DFT results

* HgZnSeTe (space group P-4m2), substitutional lithium impurity at the zinc site (next to 4 Se), substituted fraction x = 1/8: r2SCAN+D3(BJ)-ATM substitution energy -0.45 eV
* Ca2Au2PSb (space group P3m1), substitutional bismuth impurity at the antimony site, substituted fraction x = 1/9: GGA-PBEsol substitution energy 0.66 eV
* A15 V3Ge (space group Pm-3n), substitutional sodium impurity at the germanium site, substituted fraction x = 1/8: HSE substitution energy 6.36 eV
* Y3IrPdAgIn3 (space group P3), substitutional tin impurity at the indium site, substituted fraction x = 1/9: GGA-PBEsol substitution energy -0.35 eV